First-principles data

Q: What does HSE06 on r2SCAN geometries give for a Zn atom (bonded to 4 O; 2.55 Å from the defect) at interstitial H (charge +1; as a hydroxyl; nearest metals Zn at 2.6 Å, Ga at 2.7 Å, In at 2.7 Å, Zn at 2.7 Å and Zn at 2.8 Å) in amorphous InGaZnO4 (cooled at 270 K/ps) (remark: such values missed their lab check; a learned potential made the glass)?
A: The quadrupole coupling C_Q of ⁶⁷Zn is -37.1 MHz.